In<sub>6</sub>Sn (space group R-3), (10-10) surface plane, 8.1 Å slab; r2SCAN (remark: doubtful); workfunction: 3.97 eV
Ta3Nb2W5 (space group P2/m), (110) surface, 4.7 Å film; r2SCAN+SOC; workfunction: 4.02 eV
Ga4Te2SeS, neutral Ga vacancy (site 7 of 8) in a sheet, 32-atom cell; PBEsol (remark: doubtful); workfunction: 5.43 eV
Pt2Te (space group P63/mmc), (10-11) surface, 12.6 Å film; SCAN+rVV10; workfunction: 5.13 eV